amino-functionalized HfO2(001) (monoclinic phase, μ-NH2 coverage 3.8/nm², μ-OH coverage 3.8/nm²), reaction MoF6 → MoF5* + F*, supercell area of 1.06 nm² by optB88-vdW//r²SCAN+rVV10 (remark: not checked against measurements; other bonds change too; the slab has a lower form) => reaction energy (from the separated reactants to the adsorbed products) -1.84 eV
β-Si3N4(0001) with Cl and NH coverages of 6.0 and 6.0 nm⁻², reaction MoF6 → MoF5(Cl)* + F* (in which the surface's Si-Cl bond parts, with what it took from the surface in brackets), 1.50 nm² surface unit cell, gas-phase pressure of 10 Pa by transition-state theory on r²SCAN+rVV10 (remark: this method missed its lab check on sticking probabilities; a product has no bond to the surface, and might desorb) => log10 of the net rate per site in s⁻¹, ignoring competing reactions (150 °C) -18.4, log10 of the net rate per site in s⁻¹, ignoring competing reactions (250 °C) -15.0, log10 of the net rate per site in s⁻¹, ignoring competing reactions (350 °C) -12.6, log10 of the net rate per site in s⁻¹, ignoring competing reactions (450 °C) -10.9
bare TiN(100), reaction [C4H9S]* + CCTBA → [C4H9S]Co2(CO)5(C6H10)* + CO (CCTBA = dicobalt hexacarbonyl tert-butylacetylene) at a full inhibitor layer of butanethiol (bound by BuSH → C4H9S* + ½ H2; 5.6 per nm²), 1.78 nm² cell by rev-vdW-DF2//r²SCAN+rVV10 (remark: not checked against measurements; from a constrained structure, not a true saddle; its electronic state is in doubt; the reference layer relaxed to a lower form) => activation barrier (from the adsorbed state) 6.60 eV
amorphous SiO2 with 4.1 F per nm², reaction MoOCl4 → MoOCl3* + Cl*, 1.45 nm² cell, gas at 10 Pa by transition-state theory on optB88-vdW//r²SCAN+rVV10 (remark: r2SCAN+rVV10 missed its lab check on sticking probabilities; one patch of a glass that a learned potential made; the slab has a lower form; with estimated vibrations) => log10 of the rate constant of the reaction from the adsorbed state in s⁻¹ (250 °C) -14.3
amorphous InGaZnO4 with 6.9 OH per nm², reaction [C6H5N]H* + Ru(EtCp)2 → [C6H5N]Ru(EtCp)* + EtCpH (Ru(EtCp)2 = bis(ethylcyclopentadienyl)ruthenium) at a full inhibitor layer of aniline (bound by aniline + OH* → C6H6N* + H2O; 4.3 per nm²), 1.16 nm² cell by HSE06-D3(BJ)//r²SCAN+rVV10 (remark: not checked against measurements; from a constrained structure, not a true saddle; its electronic state is in doubt; one patch of a glass that a learned potential made; the slab has a lower form) => transition-state energy (relative to the separated reactants) 6.29 eV, activation barrier (from the adsorbed state) 7.10 eV
bare Ru(0001) slab, reaction [C8H20NSi]* + Ru(EtCp)2 → EtCp* + [C8H20NSi]Ru(EtCp)* (Ru(EtCp)2 = bis(ethylcyclopentadienyl)ruthenium) at a full inhibitor layer of (tert-butyl)(dimethylamino)dimethylsilane (bound by SiMe2(tBu)(NMe2) → SiC8H20N* + ½ H2; 1.9 per nm²), 1.57 nm² surface unit cell, gas-phase pressure of 10 Pa by transition-state theory on r²SCAN+rVV10 (remark: not checked against measurements; from a constrained structure, not a true saddle; with estimated vibrations) => log10 of the prefactor of the reaction from the adsorbed state in s⁻¹ (250 °C) 12.8, log10 of the rate constant of the reaction from the adsorbed state in s⁻¹ (250 °C) -41.9
bare W(110) slab, reaction SiH(NMe2)3 → Si(NMe2)3* + H* (SiH(NMe2)3 = tris(dimethylamino)silane) at a full inhibitor layer of aniline (bound by aniline → C6H6N* + ½ H2; 2.7 per nm²), supercell area of 1.48 nm² by r²SCAN+rVV10 => Bader charge of the reacting W atom at the transition state 0.38 e, Bader charge of the reacting Si atom at the transition state 2.45 e, Bader charge of the reacting H atom at the transition state -0.35 e
amorphous MoO3 with 4.1 OH/nm² (model of the native oxide on Mo), reaction Ru(tmm)(CO)3 → Ru(tmm)(CO)2* + CO (Ru(tmm)(CO)3 = tricarbonyl(trimethylenemethane)ruthenium) at a full inhibitor layer of butylphosphonic acid (bound by BuPO3H2 + OH* → PC4H10O3* + H2O; 3.4 per nm²), less one molecule per cell,, supercell area of 1.46 nm² by HSE06-D3(BJ)//r²SCAN+rVV10 (remark: not checked against measurements; one patch of a glass that a learned potential made; the reference layer relaxed to a lower form) => reaction energy (from the separated reactants to the adsorbed products) 1.57 eV
(2×1)-reconstructed Si0.5Ge0.5(100) with each dimer atom capped by one Cl, GeCl4 adsorbed, supercell area of 1.22 nm² by r²SCAN+rVV10 (remark: one random arrangement of the alloy) => shortest distance from the molecule's Cl to the surface's Cl 3.54 Å
bare Cu(111) slab, reaction [C4H9S]* + HfCp(OMe)3 → OMe* + [C4H9S]Hf(C5H5)(OMe)2 (HfCp(OMe)3 = (cyclopentadienyl)trimethoxohafnium) at a full inhibitor layer of butanethiol (bound by BuSH → C4H9S* + ½ H2; 6.1 per nm²), less one molecule per cell,, supercell area of 1.48 nm² by optB88-vdW//r²SCAN+rVV10 (remark: not checked against measurements) => reaction energy (from the separated reactants to the separated products) 1.69 eV
bare Co(0001) slab, dichlorobis(cyclopentadienyl)hafnium adsorbed, supercell area of 0.84 nm² by r²SCAN+rVV10 (remark: crowded by its periodic images; the adsorbed molecule has a nearly broken bond) => molecular adsorption energy (negative if bound) -1.78 eV
uncovered Ru(0001) versus amorphous Si3N4 with surface densities of 4.3 F and 4.3 NH per nm², initial uptake of bis(cyclopentadienyl)ruthenium with no inhibitor, P_prec = 10 Pa by transition-state theory on optB88-vdW//r²SCAN+rVV10 (no better than guessing on published processes) (remark: r2SCAN+rVV10 missed its lab check on sticking probabilities; first steps on ideal surfaces, not a film's selectivity; one patch of a glass that a learned potential made; the limits are for a further step that takes 1 s or no time; the slab has a lower form; this approach missed its lab check on selectivity; uptake on Ru(0001) may be too high; uptake on fluorinated Si3N4 may be too high) => lower limit of log10 of the uptake rate on Ru(0001) over that on fluorinated Si3N4 (150 °C) 22.3, upper limit of log10 of the uptake rate on Ru(0001) over that on fluorinated Si3N4 (150 °C) 24.8
clean C54-TiSi2(001) surface, H2O adsorbed on a full inhibitor layer of acetic acid (bound by AcOH → C2H3O2* + H*; 3.2 per nm²), supercell area of 1.57 nm² by transition-state theory on optB88-vdW//r²SCAN+rVV10 (remark: r2SCAN+rVV10 missed its lab check on layers' densities and losses; includes a rearrangement of the surface; the slab has a lower form) => Arrhenius activation energy of molecular desorption (250 °C) 0.72 eV, log10 of the rate constant of molecular desorption in s⁻¹ (150 °C) 7.8, log10 of the rate constant of molecular desorption in s⁻¹ (250 °C) 9.5, log10 of the rate constant of molecular desorption in s⁻¹ (350 °C) 10.6, log10 of the rate constant of molecular desorption in s⁻¹ (450 °C) 11.3
model Ru native oxide: disordered RuO2 overlayer on Ru(0001), 3.8 OH per nm², (cyclopentadienyl)trimethoxohafnium adsorbed, supercell area of 1.57 nm² by optB88-vdW//r²SCAN+rVV10 (remark: not checked against measurements; includes a change of the surface's moments; includes a rearrangement of the surface; its electronic state is in doubt; one patch of a glass that a learned potential made) => molecular adsorption energy (negative if bound) -2.33 eV
Mo(110) with a (2×1) array of threefold-coordinated O adatoms at a coverage of 0.5 ML, reaction HfCp(NMe2)3 → Hf(C5H5)(NMe2)2* + NMe2* (HfCp(NMe2)3 = (cyclopentadienyl)tris(dimethylamido)hafnium), supercell area of 1.12 nm² by rev-vdW-DF2//r²SCAN+rVV10 (remark: not checked against measurements) => reaction energy (from the separated reactants to the adsorbed products, with the surface annealed) -2.22 eV
amorphous Al2O3 surface with an OH density of 7.2 nm⁻², reaction MoF6 → MoF5* + F* at a full inhibitor layer of butylphosphonic acid (bound by BuPO3H2 + OH* → PC4H10O3* + H2O; 5.4 per nm²), 1.11 nm² surface unit cell, gas-phase pressure of 10 Pa by transition-state theory on HSE06-D3(BJ)//r²SCAN+rVV10 (remark: not checked against measurements; from a constrained structure, not a true saddle; one patch of a glass that a learned potential made; the reference layer relaxed to a lower form; the slab has a lower form; with estimated vibrations) => log10 of the rate constant of the reaction from the adsorbed state in s⁻¹ (400 °C) -34.1
hydroxylated hexagonal La2O3(0001) slab with a surface OH concentration of 10.0 nm⁻², reaction [C4H9S]* + Hf(NMe2)4 → NMe2* + [C4H9S]Hf(NMe2)3 (Hf(NMe2)4 = tetrakis(dimethylamido)hafnium) at a full inhibitor layer of butanethiol (bound by BuSH + OH* → C4H9S* + H2O; 5.8 per nm²), 1.20 nm² surface unit cell, gas-phase pressure of 10 Pa by transition-state theory on HSE06-D3(BJ)//r²SCAN+rVV10 (remark: not checked against measurements; from a constrained structure, not a true saddle; the final products' energy is unknown; the slab has a lower form; the surface has many forms, and lower ones may exist; with estimated vibrations) => log10 of the net rate per site in s⁻¹, ignoring competing reactions (150 °C) -114.4, log10 of the net rate per site in s⁻¹, ignoring competing reactions (250 °C) -94.1, log10 of the net rate per site in s⁻¹, ignoring competing reactions (350 °C) -80.3
bare cubic TaN(100), distorted, reaction EtOH → OEt* + H* (by O-H scission, on the surface's metal atoms; EtOH = ethanol), 1.54 nm² cell by optB88-vdW//r²SCAN+rVV10 (remark: r2SCAN+rVV10 missed its lab check on barriers; a structure isn't fully relaxed; its electronic state is in doubt; the ideal slab's distortion is peculiar to this cell) => activation barrier (from the adsorbed state) 0.73 eV, transition-state energy (relative to the separated reactants) -0.45 eV